Simulation summary

AM05 run on LiAsZr2O6 [P4/mmm] finished: atomic volume = 13 Å³ per atom
PET-OMAD-S (machine-learned potential) run on InGaZnO4 [R3m], under uniaxial strain of -4.5% in the [0001] direction finished: atomic volume = 12 Å³ per atom
GGA-PBE run on CsTlPb2F6 [R3], (0001) in-plane biaxial strain of +0.5% finished: strain energy = 0.067 meV/atom, mean in-plane stress σ_∥ (positive = tensile) = 0.226 GPa
PET-OMat-S (machine-learned potential) run on GeSc2Se2Te2 [C2] finished: formation enthalpy = -1.0 eV per atom